Calculations on a Ga atom (bonded to 4 O at 1.81 to 1.86 Å) (the lower in coupling of 2 such) in amorphous InGaZnO4 of low density (5.24 g/cm³) (defect-free, quenched sample 8) with HSE06 on r²SCAN geometries (remark: such values missed their lab check; a learned potential made the glass) yield a C_Q(⁷¹Ga) of -7.3 MHz. Calculations on an In atom (neighbours O at 2.07, 2.09, 2.18, 2.21 and 2.28 Å; nearest metal Zn at 3.08 Å; 5.03 Å from the defect) at an O vacancy (charge +1; the missing O was bonded to 3 In and 2 Zn; nearest metals Zn at 1.8 Å, In at 2.2 Å, In at 2.4 Å, Zn at 2.5 Å and In at 2.7 Å) in non-crystalline In-Zn oxide of metal composition In:Zn = 1:2 with HSE06 on r²SCAN geometries (remark: not checked against measurements; a learned potential made the glass; it may ionize in a larger cell; this method's Ga and In couplings were 30 to 70% too small in two measured radicals; the isotropic part lacks core polarization; this form is never the stable one in HSE06) yield an isotropic hyperfine constant A$_{iso}$ of ¹¹⁵In of 40.0 MHz, a ¹¹⁵In hyperfine coupling tensor principal component (smallest in magnitude) of 39.4 MHz, a middle eigenvalue of the In-115 hyperfine matrix (ordered by magnitude) of 39.6 MHz and a ¹¹⁵In hyperfine interaction along the principal axis of strongest coupling of 40.9 MHz. Calculations on an antiparallel bilayer of ZrSe2 in AbC CbA stacking (under a vertical pressure of 2 GPa, sites lettered from the bottom, anions in capitals) with r²SCAN+rVV10 (remark: not checked against measurements) yield an energy (enthalpy) with respect to AbC AcB stacking of 144.15 meV per unit cell and a distance from the top atomic plane of the lower layer to the bottom atomic plane of the upper layer of 3.394 Å. Calculations on a surface Mo atom (bonded to 10 Mo, and to Cl and Mo of the adsorbate; 0.1 Å above the adsorbate-free surface's top heavy atom) beside the adsorbed product of the step MoO2Cl* → MoO2* + Cl* (earlier: MoO2Cl2 dissociates at its bond to Cl) on uncovered (110) face of molybdenum (coverage = 0.89/nm2) with r²SCAN ΔSCF on r²SCAN+rVV10 geometries (remark: its lab check passed, but had no case like this; the product may have lower forms) yield a Mo 3d5/2 core-level binding energy relative to E$_{F}$ (calibrated against one experimental peak) of 227.85 eV, a Mo 3d5/2 CLS relative to the substrate component of -0.05 eV, a Mo 3d5/2 XPS shift due to initial-state effects, measured from the substrate's own peak of 0.07 eV and a core-hole screening contribution to the Mo 3d5/2 BE shift relative to the substrate signal of -0.12 eV.